DFT results

crystal & symmetry & case & method & remark & N↑ − N↓ summed over all Cd atoms [electrons] & N↑ − N↓ summed over all Ga atoms [electrons] & N↑ − N↓ summed over all N atoms [electrons] \\
\hline
wurtzite GaN & P63mc & Cd on Ga's site next to a vacancy of N, charge +1, spin 1/2, about Cs symmetry & PBEsol on HSE06 geometries & this charge is never the stable one & 0.15 & 0.44 & 0.41 \\